With HSE06, we obtain for a calcium-on-hafnium substitution (Ca_Hf) in m-HfO₂ a metastable E(1-/2-) - E_VBM of 0.89 eV and a metastable E_CBM - E(1-/2-) of 4.80 eV.